First-principles data

We ran HSE06 ΔSCF on r2SCAN geometries on an O atom (neighbours Zn at 1.83 Å (which has 3 O), Zn at 1.89 Å (5 O), Zn at 1.94 Å (4 O); 3.22 Å from the defect) at an O vacancy (charge +2; the missing O was bonded to 4 Zn; nearest metals Zn at 2.3 Å, Zn at 2.7 Å, Zn at 2.8 Å, Zn at 3.4 Å and Zn at 3.7 Å) in amorphous Ga-Zn mixed oxide with a molar Ga-to-Zn ratio of 1:5 (remark: not checked against measurements; a learned potential made the glass; without the cell's charged background, about 0.2 eV higher per unit of positive charge) and found that its O 1s chemical shift in binding energy, referenced to the average of all O sites in the defect-free film is -0.92 eV. When an O atom (bonded to 1 H at 0.97 Å and 2 Al at 1.87 to 1.88 Å; bonded to the added H; 2.7 Å into the amorphous Al2O3 from the interface) at an O vacancy with added 2 H (charge +4; 1.6 Å into the amorphous Al2O3 from the interface) in a stack of amorphous InGaZn4O7 capped with amorphous Al2O3 is calculated with HSE06 ΔSCF (remark: atoms' shifts narrowly missed their lab check; one small model of the interface; includes a wider rearrangement of the stack; atoms move off their sites; the passivant doesn't stay bonded at the defect; includes this model's interface dipole), the ΔE_B(O 1s) referenced to the average line position inside the a-InGaZn4O7 layer without the defect is 3.02 eV. When an O atom (bonded to 4 Hf at 2.10 to 2.22 Å; 3.2 Å from the defect's centre; 4.3 Å into the monoclinic HfO2(010) from the electrode's outer plane) at interstitial O (1.5 Å into the monoclinic HfO2(010) from the electrode's outer plane) in a stack of sandwich of m-phase HfO2(010) between tungsten (110) slabs (oxygen content raised by 5.6 atoms per nm²) is calculated with LAK ΔSCF on r2SCAN geometries (remark: atoms' shifts narrowly missed their lab check; one small model of the interface), the O 1s BE shift vs. the same atom without the defect is 0.12 eV. We ran LAK ΔSCF on r2SCAN geometries on an O atom (neighbours In at 2.07 Å (which has 6 O), In at 2.09 Å (6 O), In at 2.12 Å (5 O)) in amorphous InGaZnO_x (In/Ga/Zn molar ratio 1/2/1) (defect-free, quenched sample 1) (remark: not checked against measurements; a learned potential made the glass) and found that its O 1s chemical shift in binding energy, referenced to the average of all O sites in the defect-free film is -0.84 eV.